Calculated properties

crystal; space group; case; functional; remark; result
Pd5Ta; Cmmm; -; MACE-MPA-0 (machine-learned potential); -; lowest zone-center optical phonon frequency (negative if imaginary) 87.04 cm^-1
Ga2Mg2S2Se3; P-3m1; -; r2SCAN+D3(BJ)-ATM; -; harmonic mean of the directional hole effective masses 0.571 m₀
CdZn3Se3Te; Cm; -; OFR2; -; harmonic mean of the directional hole effective masses 0.278 m₀
Mg2Pb3S3Se2; R3m; -; GGA-PBEsol; -; ΘD (elastic) 254.5 K
FePd7; Fm-3m; -; DFT-LDA; -; net spin moment 0.66 μB per atom
AlIn5P4As2; P3m1; (0001) biaxial strain, ε = +1.6%; GGA-PBEsol; without LO-TO splitting; top zone-centre optical mode 416 cm^-1
Hf5Si; R32; on the lattice of Ti5Si; PET-OMat-S (machine-learned potential); without LO-TO splitting; top zone-centre optical mode 427 cm^-1
diindium sulfide; R-3m; -; PET-MAD-S 1.6 (machine-learned potential); -; cell volume per atom 25.9 Å³/atom
delafossite YCuO2; R-3m; -1% biaxial strain in the (11-20) plane; r²SCAN; -; cell volume per atom 15.1 Å³/atom
Mn3Ir3CrV; P-6m2; +2% [11-20] uniaxial strain, lateral dimensions fixed; GGA-PBEsol; doubtful; net spin moment 0.11 μB per atom
ZnHg2CdS4; Cm; -; GGA-PBEsol; -; lowest zone-center optical phonon frequency (negative if imaginary) 23.94 cm^-1
HfMoN2; Pmmn; -; GGA-PBEsol; -; DOS near EF (about ±0.2 eV) 0.520 states/eV per atom
anti-NiAs-type niobium(III) nitride; -; (11-20) biaxial strain, ε = -0.5%; r²SCAN; -; out-of-plane strain ε⊥ for the (11-20) orientation 0.312 %
CoAsO4; C2/m; under biaxial strain of +2.4% in the (100) plane, other dimensions fixed; rVV10; -; "energy relative to the unstrained structure 16.94 meV per atom; mean in-plane normal stress in the tension-positive convention 10.03 GPa"
AuK3Se2; R-3c; -; WC; -; calculated Eg 2.08 eV
Cu2Mg2Ca3As4; P-3m1; -; r²SCAN; -; cell volume per atom 21.3 Å³/atom